hexagonal GaNb4GeC2 (space group P-6m2, no. 187) was studied in DFT (r2SCAN), where its phonon-limited resistivity at 300 K equals 25.7 μΩ cm.

Within hybrid DFT (HSE06), tetragonal Ni2RuTi (space group P4/mmm, no. 123) is found to have a formation energy of -0.34 eV per atom.

Ca3SrO4 (space group Cmmm) was studied in hybrid DFT (HSE06), where its calculated smallest direct gap equals 5.091 eV.

orthorhombic BaAsF (space group Cmcm, no. 63) (+1% equibiaxial strain in (001)) was studied in rev-vdW-DF2, where its volume equals 24.5 Å³ per atom.

rhombohedral Cu3K3As2 (space group R-3m, no. 166) was studied in B3LYP, where its calculated smallest direct gap equals 2.636 eV.

rhombohedral Bi2SbS (space group R-3m, no. 166) was studied in DFT (PBEsol), where its lowest optical phonon at the zone centre (negative if imaginary) equals 46.99 cm⁻¹.

Within HSEsol, rhombohedral ZnCuSr2 (space group R3m, no. 160) (+3.6% [11-20] uniaxial strain) is found to have a calculated band gap of 0.00 eV.

Within TPSS, trigonal Sn3NbS8 (space group P-3m1, no. 164) (under 1 GPa) is found to have a density of states within about 0.4 eV of the Fermi level of 0.294 states/eV per atom.